Computed values

Calculations on the (111) surface of Cs2TlYBr6 [Fm-3m] with r²SCAN+rVV10 yield a valence band maximum below the vacuum level of 5.7 eV.